DFT results

clean Si(001)-(2×1) terraces separated by rebonded SB steps, reaction H2O(g) → OH* + H* (dissociative adsorption) at two neighbouring rebonded atoms at a step's foot (bare Si and bare Si), 4.73 nm² slab cell / HSE06-D3(BJ)//r2SCAN+rVV10 (remark: not checked against measurements; the steps were kept buckled, though a level form with spins is lower in some methods) / pre-reaction adsorption energy, negative when bound -0.93 eV